DFT results

[r2SCAN+D3(BJ)] H₄MgCdO₄ in C2/m (remark: doubtful: it includes the strain energy of another functional's geometry): alloy formation enthalpy from the P3̄m1 parent compounds H₂CdO₂ and H₂MgO₂ = 14.90 meV/atom